Calculated properties

O at an interstitial site near the interface between (11-20)-oriented 4H-SiC and its SiO2 overlayer, 1.0 Å deep in the amorphous SiO2 measured from interface #2, number of Si bonds 2 for charge +2 e and 2 for charge -2 e by TASK (remark: one site in one model; shallow levels aren't counted; includes a wider rearrangement of the stack; its rebonding leaves an atom further out short of a bond; the defect moves or rebonds away from this site; its depth differs with its charge) => stable charge with the Fermi level at the VBM of 4H-SiC 2 e, stable charge with the Fermi level at the CBM of 4H-SiC -2 e